Calculated properties

harmonic transition-state theory on rev-vdW-DF2 run on CH3C* → CH3* + C* on Si-terminated IrSi(011) (b < a < c setting) (remark: this method missed its lab check on barriers) finished: log10 of the forward rate constant in s⁻¹ (200 °C) = -9.3, log10 of the forward rate constant in s⁻¹ (300 °C) = -5.4, log10 of the forward rate constant in s⁻¹ (400 °C) = -2.7, log10 of the backward rate constant in s⁻¹ (300 °C, per site at unit coverages) = -1.4
harmonic transition-state theory on rev-vdW-DF2 run on loss of one Br atom from adsorbed AlH(CH3)2Br to the Al/Sc-terminated Al3Sc(111) surface, leaving AlH(CH3)2* and Br* (remark: this method missed its lab check on barriers; no saddle, as the path falls straight to the products) finished: log10 of the forward rate constant in s⁻¹ (200 °C) = 11.9, log10 of the forward rate constant in s⁻¹ (300 °C) = 11.8, log10 of the forward rate constant in s⁻¹ (400 °C) = 11.8, log10 of the backward rate constant in s⁻¹ (300 °C, per site at unit coverages) = 9.9
harmonic transition-state theory on optB88-vdW//rev-vdW-DF2 run on loss of one H atom from adsorbed C2H2 to the Ni/Si-terminated NiSi(111) surface, leaving CHC* and H* (remark: the same calculation in rev-vdW-DF2 missed its lab check on barriers) finished: log10 of the forward rate constant in s⁻¹ (200 °C) = -5.2, log10 of the forward rate constant in s⁻¹ (300 °C) = -1.9, log10 of the forward rate constant in s⁻¹ (400 °C) = 0.4, log10 of the backward rate constant in s⁻¹ (300 °C, per site at unit coverages) = 3.2, log10 of the reaction probability per collision from the gas (300 °C) = 0.0
harmonic transition-state theory on r2SCAN+rVV10//rev-vdW-DF2 run on reaction CCHCHO* + O* → CCHCO* + OH* on the Co(0001) surface (remark: the same calculation in rev-vdW-DF2 missed its lab check on barriers) finished: log10 of the forward rate constant in s⁻¹ (200 °C, per site at unit coverages) = 1.4, log10 of the forward rate constant in s⁻¹ (300 °C, per site at unit coverages) = 3.4, log10 of the forward rate constant in s⁻¹ (400 °C, per site at unit coverages) = 4.8, log10 of the backward rate constant in s⁻¹ (300 °C, per site at unit coverages) = 4.9
harmonic transition-state theory on r2SCAN+rVV10//rev-vdW-DF2 run on reaction CH2CHC* → CHCHC* + H* on Si-terminated ZrSi2(021) (axes c < a < b) (remark: the same calculation in rev-vdW-DF2 missed its lab check on barriers) finished: log10 of the forward rate constant in s⁻¹ (200 °C) = 3.2, log10 of the forward rate constant in s⁻¹ (300 °C) = 4.9, log10 of the forward rate constant in s⁻¹ (400 °C) = 6.1, log10 of the backward rate constant in s⁻¹ (300 °C, per site at unit coverages) = -0.9
harmonic transition-state theory on r2SCAN+rVV10//rev-vdW-DF2 run on elementary step *TiF → *Ti + *F on the Al-terminated (110) surface of Al3Ti (remark: the same calculation in rev-vdW-DF2 missed its lab check on barriers) finished: log10 of the forward rate constant in s⁻¹ (200 °C) = 0.0, log10 of the forward rate constant in s⁻¹ (300 °C) = 2.1, log10 of the forward rate constant in s⁻¹ (400 °C) = 3.6, log10 of the backward rate constant in s⁻¹ (300 °C, per site at unit coverages) = 10.7
harmonic transition-state theory on rev-vdW-DF2 run on the reaction CH3CHCHC* → CH2CHCHC* + H* on Si-terminated NbSi2(10-12) (remark: this method missed its lab check on barriers) finished: log10 of the forward rate constant in s⁻¹ (200 °C) = 0.6, log10 of the forward rate constant in s⁻¹ (300 °C) = 2.9, log10 of the forward rate constant in s⁻¹ (400 °C) = 4.4, log10 of the backward rate constant in s⁻¹ (300 °C, per site at unit coverages) = 3.7
harmonic transition-state theory on optB88-vdW//rev-vdW-DF2 run on formation of HN(CH3)2* and Ti(NH)* from Ti(N(CH3)2)(NH)* and H* on the N/Ti-terminated (100) facet of TiN (remark: the same calculation in rev-vdW-DF2 missed its lab check on barriers; the saddle is only one stage's, and another may be higher; DFT didn't follow the whole path) finished: log10 of the forward rate constant in s⁻¹ (200 °C, per site at unit coverages) = -4.5, log10 of the forward rate constant in s⁻¹ (300 °C, per site at unit coverages) = -1.3, log10 of the forward rate constant in s⁻¹ (400 °C, per site at unit coverages) = 0.9, log10 of the backward rate constant in s⁻¹ (300 °C, per site at unit coverages) = 8.5
harmonic transition-state theory on rev-vdW-DF2 run on reaction CH2CHCCH* + O* → CHCHCCH* + OH* on the Mo(110) surface (remark: this method missed its lab check on barriers) finished: log10 of the forward rate constant in s⁻¹ (200 °C, per site at unit coverages) = -1.1, log10 of the forward rate constant in s⁻¹ (300 °C, per site at unit coverages) = 1.3, log10 of the forward rate constant in s⁻¹ (400 °C, per site at unit coverages) = 3.1, log10 of the backward rate constant in s⁻¹ (300 °C, per site at unit coverages) = 8.0
harmonic transition-state theory on RPBE//rev-vdW-DF2 run on cleavage of adsorbed CH3NC(CH3)(O)NCH3 into a surface-bound N,N'-dimethylacetamidinate ligand and one oxygen adatom on Ir(111), Me-amd: N,N'-dimethylacetamidinate finished: log10 of the forward rate constant in s⁻¹ (200 °C) = 8.4, log10 of the forward rate constant in s⁻¹ (300 °C) = 9.2, log10 of the forward rate constant in s⁻¹ (400 °C) = 9.7, log10 of the backward rate constant in s⁻¹ (300 °C, per site at unit coverages) = 0.3
harmonic transition-state theory on r2SCAN+rVV10//rev-vdW-DF2 run on reaction NH2* + NH* → NH3* + N* on N-terminated ε-TaN(10-11) (remark: the same calculation in rev-vdW-DF2 missed its lab check on barriers) finished: log10 of the forward rate constant in s⁻¹ (200 °C, per site at unit coverages) = -2.1, log10 of the forward rate constant in s⁻¹ (300 °C, per site at unit coverages) = 0.5, log10 of the forward rate constant in s⁻¹ (400 °C, per site at unit coverages) = 2.4, log10 of the backward rate constant in s⁻¹ (300 °C, per site at unit coverages) = 11.0
harmonic transition-state theory on optB88-vdW//rev-vdW-DF2 run on the reaction O2* → 2 O* on Rh(111) precovered with 4.0 Cl per nm², 1.01 nm² cell (remark: the same calculation in rev-vdW-DF2 missed its lab check on clean surfaces' barriers) finished: log10 of the forward rate constant in s⁻¹ (200 °C) = 11.4, log10 of the forward rate constant in s⁻¹ (300 °C) = 11.6, log10 of the forward rate constant in s⁻¹ (400 °C) = 11.8, log10 of the backward rate constant in s⁻¹ (300 °C, per site at unit coverages) = -7.3